Calculated properties

| Compound | Space group | System | Theory | Remark | Result |
|---|---|---|---|---|---|
| aqueous-phase [Zr(OH)2(H2O)6]2+ | - | dodecahedral, singlet | B3LYP-D4/C-PCM with no outer waters | - | maximum harmonic vibrational wavenumber 3824 cm⁻¹ |
| otherwise H-terminated 4H-SiC(0001) with bilayer steps | - | reaction SiH3* + H* → SiH2* + H2(g) (elimination from an adsorbed fragment; the group's H leaves with the other site's H, and its Si atom bonds to that site) at an atom of a step's edge and the lower terrace's nearest (C-SiH3 and Si-H), 2.62 nm² cell | r²SCAN+rVV10 | not checked against measurements; a lower path may exist | activation barrier from the start of the path 2.87 eV; ΔE‡_rev (adsorbed products) 2.14 eV |
| amorphous Al2O3 on the (11-20) surface of ZnO | - | O atom (bonded to 2 Al at 1.71 to 1.77 Å with an angle of 135°; 3.0 Å into the amorphous Al2O3 from the interface) in a stack | PBEsol ΔSCF on HSE06 geometries | atoms' shifts narrowly missed their lab check; one small model of the interface; includes this model's interface dipole | O 1s CLS vs. mean BE inside ZnO -0.83 eV; ΔEB(O 1s, initial state) relative to the ZnO interior mean -1.83 eV; final-state contribution to the O 1s core-level shift relative to the mean line inside the ZnO 1.00 eV |
| a free-standing (110) film of 5 cation layers cut from α-PbO2-type (Pbcn) TiO2 | - | indexed on a 4.5 × 5.5 × 4.9 Å cell, bare | r²SCAN+rVV10 | not checked against measurements; the k-mesh can miss a band edge | ionization energy averaged over both surfaces 7.51 eV; electron affinity χ (two-surface average) 4.49 eV; computed band gap (counting any surface states) 3.02 eV |
| gas-phase dissociation SnH2Et → SnHEt + H | - | - | CCSD(T)//ωB97X-D3(BJ) | not checked against measurements | bond dissociation energy at 0 K 2.00 eV |
| Ga vacancy close to the interface between an amorphous Al2O3 layer and the amorphous InGaZnO4 beneath it | - | 0.4 Å into the amorphous InGaZnO4 from interface 1 | TASK | one site in one model; includes a wider rearrangement of the stack; the same calculation in HSE06 missed its lab check | +1/-1 CTL referenced to the VBM of amorphous InGaZnO4 1.37 eV; +1/-3 CTL referenced to the VBM of amorphous InGaZnO4 1.01 eV |
| amorphous HfO2 with 6.7 OH per nm² | - | band of the antisymmetric Hf-O stretch of OH bonded to two Hf (one mode per cell), 1.2 nm² cell | DFT-PBEsol | not checked against measurements; one small patch, and a learned potential made the glass; less sure, as it couples to atoms that were held; rough, from few k-points | total in-plane IR intensity per cell (both components added) 640 km/mol |
| hydroxylated monoclinic ZrO2 (-111) surface with a bridging OH density of 4.5 nm⁻² | - | inhibitor layer of aniline (bound by aniline + OH* → C6H6N* + H2O), 1.33 nm² cell | r²SCAN+rVV10 | this method missed its lab check on layers' densities and losses | reaction energy per additional molecule on increasing the coverage from 0 to 0.8 nm⁻² 0.06 eV; reaction energy per additional molecule on increasing the coverage from 0.8 to 1.5 nm⁻² -0.02 eV; reaction energy per additional molecule on increasing the coverage from 1.5 to 2.3 nm⁻² -0.01 eV; reaction energy per additional molecule on increasing the coverage from 2.3 to 3 nm⁻² 0.58 eV |
| YSi | Cmcm | 0.2 at.% excess Si | r²SCAN + dilute-defect thermodynamics | this method missed its lab check on diffusion in compounds | effective activation energy for Y vacancy-mediated diffusion along the a axis at 300 °C (formation + migration) 2.87 eV; Q_eff ∥ a (300 °C, Y antisite-vacancy pair, formation + migration) 12.84 eV; effective activation energy for Y interstitial-mediated diffusion along the a axis at 300 °C (formation + migration) 8.74 eV |
| F_i in the Ru(0001)-electrode/amorphous SiO2/Ru(0001)-electrode stack with 1.1 nm⁻² of excess O | - | 3.5 Å inside the electrode from interface 2, 10.5×10¹³ per cm² | DFT-PBEsol | one site in one model; only its sign was checked against measurements | change in n-type Schottky barrier height, ΔSBH_n (positive with rising EWF) -0.03 eV |
| H-covered AlN(0001) | - | reaction Mg(C5H5)2(g) + H* → MgC5H5* + C5H6(g) (exchange with a surface group; the molecule's C atom bonds to the surface group's H atom, and the rest of the molecule stays on the surface) at a surface Al atom, H on three top atoms in four, 1.00 nm² cell | HSE06-D3(BJ)//r²SCAN+rVV10 | not checked against measurements; the product isn't quite the equation's | ΔE‡_rev (adsorbed products) 2.47 eV |
| the gas-phase dissociation MoClBr4 → MoClBr3 + Br | - | - | r²SCAN-D4//ωB97X-D3(BJ) | not checked against measurements | bond dissociation energy at 0 K 1.43 eV |
| the reaction MoO2Cl2* → MoOCl2* + O* on Si-terminated tetragonal MoSi2(112) precovered with 7.3 O per nm² | - | 1.24 nm² cell | harmonic transition-state theory on optB88-vdW//rev-vdW-DF2 | the same calculation in rev-vdW-DF2 missed its lab check on clean surfaces' barriers; the surface itself rearranges; an adsorbed state may be short-lived; it may split as it lands; the layer has a lower arrangement that the search missed; may include a further rebuilding of the surface; only an estimate, as no saddle converged; may be too fast, as any rise to the separated fragments isn't counted | log10(k1/s⁻¹), forward step, T = 200 °C 10.6; log10(k1/s⁻¹), forward step, T = 300 °C 11.0; log10(k1/s⁻¹), forward step, T = 400 °C 11.2 |
| amorphous InGaZnO4 of low density (5.24 g/cm³) | - | In atom (neighbours O at 2.10, 2.12, 2.20 and 2.33 Å; nearest metal Zn at 3.15 Å; 2.35 Å from the defect) with the most spin in its sphere at an O vacancy holding one H (charge 0; as H on metal; the missing O was bonded to 1 In, 1 Ga and 1 Zn; nearest metals Ga at 1.9 Å, Zn at 2.3 Å, In at 2.3 Å, Zn at 2.7 Å and In at 3.2 Å) | LAK on r²SCAN geometries | not checked against measurements; a learned potential made the glass; it may ionize in a larger cell; the isotropic part lacks core polarization; this form is never the stable one in HSE06 | ¹¹⁵In isotropic hyperfine coupling constant 7016 MHz; ¹¹⁵In hyperfine coupling tensor principal component (smallest in magnitude) 6923 MHz; ¹¹⁵In hyperfine interaction along the principal axis of second-strongest coupling 6934 MHz; principal ¹¹⁵In hyperfine coupling constant of greatest magnitude 7192 MHz |
| wurtzite GaN | P63mc | Cu on Ga's site, charge -1, spin 1/2, about Cs symmetry, nucleus: Ga with 4 N at 1.90 to 1.96 Å, 3.17 Å from the atom with the most spin, mean of 2 alike | hybrid DFT (HSE06) | - | nuclear quadrupole coupling constant (NQCC) of gallium-69 -15.2 MHz; asymmetry parameter η 0.15; atomic spin population (Voronoi partitioning) -0.001 electrons |
| (10-10)-plane 180° domain wall of wz-ZnSe | - | the zigzag inversion boundary IDB*, at -3% biaxial strain across the polar axis | HSE06 on r²SCAN+rVV10 geometries | not checked against measurements | domain wall energy per unit area 154.5 mJ/m²; Peierls barrier of the domain wall per unit area 272.1 mJ/m² |